DFT results

Formula  Space group  Theory  Result
K3TmF6  P2_1/c  r2SCAN  Tm–F nearest-neighbor distance 2.13 Å; K–F nearest-neighbor distance 2.56 Å
K2Cu2US4  C2/m  r2SCAN  Cu–S nearest-neighbor distance 2.32 Å; U–S nearest-neighbor distance 2.71 Å; K–S nearest-neighbor distance 3.20 Å
Ag3ThI2Br6  C2/m  r²SCAN+rVV10  Ag–I nearest-neighbor distance 2.81 Å; Th–Br nearest-neighbor distance 2.85 Å
HfGaAl2  I4/mmm  r2SCAN  nearest-neighbour Al–Al distance 2.75 Å; Hf–Ga nearest-neighbor distance 2.75 Å
NaCuTiSeS2  Cmcm  r2SCAN  Cu–S nearest-neighbor distance 2.23 Å; Cu–Se nearest-neighbor distance 2.38 Å; Ti–S nearest-neighbor distance 2.47 Å; Na–Se nearest-neighbor distance 2.99 Å
Nb2RuSi2  P4/mbm  r2SCAN  Ru–Si nearest-neighbor distance 2.36 Å; Nb–Si nearest-neighbor distance 2.68 Å
RbLiSO3·2H2O  Cm  r2SCAN  H–O nearest-neighbor distance 0.98 Å; S–O nearest-neighbor distance 1.53 Å; Li–O nearest-neighbor distance 1.90 Å; Rb–O nearest-neighbor distance 3.03 Å
TiNbO4  I4_1md  r²SCAN+U  Nb–O nearest-neighbor distance 1.93 Å; Ti–O nearest-neighbor distance 1.99 Å
Rh2HfSi  Cmcm  r2SCAN  Rh–Si nearest-neighbor distance 2.42 Å; Hf–Si nearest-neighbor distance 2.78 Å
TiNbPd4  Pmmm  r2SCAN  nearest-neighbour Pd–Pd distance 2.73 Å; Ti–Pd nearest-neighbor distance 2.73 Å; Nb–Pd nearest-neighbor distance 2.76 Å
RbCuH2  Fd-3m  r2SCAN  Cu–H nearest-neighbor distance 1.68 Å; Rb–H nearest-neighbor distance 3.22 Å
Ba6Rh2Te  P-31m  r2SCAN  Ba–Rh nearest-neighbor distance 3.08 Å; Ba–Te nearest-neighbor distance 3.54 Å
CsAuI6  P-1  r²SCAN+rVV10  Au–I nearest-neighbor distance 2.66 Å; nearest-neighbour I–I distance 2.81 Å; Cs–I nearest-neighbor distance 3.82 Å
Rb2Cu2US4  C2/m  r2SCAN  Cu–S nearest-neighbor distance 2.32 Å; U–S nearest-neighbor distance 2.71 Å; Rb–S nearest-neighbor distance 3.32 Å
C5H12ClN  P2_1/c  r²SCAN+rVV10  H–N nearest-neighbor distance 1.03 Å; C–H nearest-neighbor distance 1.09 Å; nearest-neighbour C–C distance 1.34 Å; H–Cl nearest-neighbor distance 2.15 Å
La4Mn3Sb8  I-42m  r²SCAN+rVV10  Mn–Sb nearest-neighbor distance 2.74 Å; nearest-neighbour Sb–Sb distance 3.11 Å; La–Sb nearest-neighbor distance 3.33 Å
Mg3Si4O10(O2)  Cc  r²SCAN+rVV10  nearest-neighbour O–O distance 1.59 Å; Si–O nearest-neighbor distance 1.62 Å; Mg–O nearest-neighbor distance 1.91 Å
C7H5Br2NO  P2_12_12_1  r²SCAN+rVV10  H–N nearest-neighbor distance 1.02 Å; C–H nearest-neighbor distance 1.08 Å; C–O nearest-neighbor distance 1.23 Å; nearest-neighbour C–C distance 1.39 Å; C–Br nearest-neighbor distance 1.89 Å
HfZrTi  P-6m2  r2SCAN  Zr–Ti nearest-neighbor distance 2.81 Å; nearest-neighbour Hf–Hf distance 3.06 Å
CuNi5Br12  C2/m  r²SCAN+U+rVV10  Cu–Br nearest-neighbor distance 2.45 Å; Ni–Br nearest-neighbor distance 2.52 Å
ScPt5Ge  P4/mmm  r2SCAN  Pt–Ge nearest-neighbor distance 2.52 Å; Sc–Pt nearest-neighbor distance 2.81 Å
La6SbO12  R-3  r2SCAN  Sb–O nearest-neighbor distance 2.03 Å; La–O nearest-neighbor distance 2.34 Å
CeNpAsO  P2_1  r²SCAN+rVV10  Np–O nearest-neighbor distance 2.23 Å; Ce–O nearest-neighbor distance 2.47 Å; Np–As nearest-neighbor distance 2.87 Å
CaV3O8  C2/m  r²SCAN+U  V–O nearest-neighbor distance 1.64 Å; Ca–O nearest-neighbor distance 2.38 Å